Calculated properties

DD-r2SCAN gives the (Ti$_{Si}$–V$_{Si}$) defect complex in 4H-CSi (at the h site of Si and the k site of Si, spin moment 3 μB in charge state -1 and 2 μB in charge state -2) (remark: the same atoms are lower as another defect; the spin is unsure) a mass-weighted displacement ΔQ between the charge states (-1/-2) of 1.01 amu^½ Å and a largest displacement of an atom between the charge states (-1/-2) of 0.09 Å.